{"formula": "calcium copper neptunium selenide (CaCuNpSe3)", "sg": "Cmcm", "xc": "r2SCAN shifted to the HSE06 gap", "refractive index at 589 nm (along a)": 3.04, "refractive index at 589 nm (along b)": 2.81, "refractive index at 589 nm (along c)": 2.99}
{"formula": "CsICl6", "sg": "C2/c", "xc": "r2SCAN+rVV10 shifted to the HSE06 gap", "refractive index at 589 nm (along b)": 2.42, "refractive index at 589 nm (at 36° from c)": 2.44, "refractive index at 589 nm (at 48° from a)": 2.46}
{"formula": "C4H14Br4N2Sn", "sg": "P21/c", "xc": "r2SCAN+rVV10 shifted to the HSE06 gap", "refractive index at 589 nm (at 34° from c)": 1.77, "refractive index at 589 nm (along b)": 1.81, "refractive index at 589 nm (at 29° from a)": 1.81}
{"formula": "rubidium erbium copper selenide (RbEr2Cu3Se5)", "sg": "Cmcm", "xc": "r2SCAN shifted to the HSE06 gap", "refractive index at 589 nm (along a)": 2.95, "refractive index at 589 nm (along b)": 2.95, "refractive index at 589 nm (along c)": 3.14}
{"formula": "sodium thallium silver telluride (NaTlAg2Te2)", "sg": "P-3m1", "xc": "r2SCAN+rVV10 shifted to the HSE06 gap", "refractive index at 589 nm (across c)": 3.56, "refractive index at 589 nm (along c)": 3.30}
{"formula": "strontium lanthanum vanadium oxide (Sr3LaV3O12)", "sg": "Cm", "xc": "r2SCAN shifted to the HSE06 gap", "refractive index at 589 nm (along b)": 2.01, "refractive index at 589 nm (at 40° from a)": 2.01, "refractive index at 589 nm (at 44° from c)": 2.05}
{"formula": "CuAuSe3S", "sg": "P21/m", "xc": "r2SCAN shifted to the HSE06 gap", "refractive index at 589 nm (at 39° from a)": 3.40, "refractive index at 589 nm (at 38° from c)": 4.40, "refractive index at 589 nm (along b)": 4.10}
{"formula": "K2NaV5O14·5H2O", "sg": "P-1", "xc": "r2SCAN shifted to the HSE06 gap", "refractive index at 589 nm (at 17° from a)": 1.98, "refractive index at 589 nm (at 50° from c)": 2.00, "refractive index at 589 nm (at 38° from b)": 2.02}
{"formula": "LiAt·H2O", "sg": "Pmma", "xc": "r2SCAN+rVV10 shifted to the HSE06 gap", "refractive index at 589 nm (along a)": 1.97, "refractive index at 589 nm (along b)": 2.01, "refractive index at 589 nm (along c)": 2.05}
{"formula": "thallium calcium yttrium chloride (TlCaYCl6)", "sg": "P-31c", "xc": "r2SCAN+rVV10 shifted to the HSE06 gap", "refractive index at 589 nm (across c)": 1.78, "refractive index at 589 nm (along c)": 1.77}
{"formula": "yttrium chromium tungsten oxide (YCrW2O8)", "sg": "P2/c", "xc": "r2SCAN+U shifted to the HSE06 gap", "refractive index at 589 nm (at 41° from a)": 1.89, "refractive index at 589 nm (along b)": 2.12, "refractive index at 589 nm (at 14° from c)": 2.66}
{"formula": "potassium copper cobalt bromide (KCuCoBr5)", "sg": "C2/c", "xc": "r2SCAN+U+rVV10 shifted to the HSE06 gap", "refractive index at 589 nm (at 6° from c)": 1.48, "refractive index at 589 nm (along b)": 1.92, "refractive index at 589 nm (nearly perpendicular to the bc plane)": 2.00}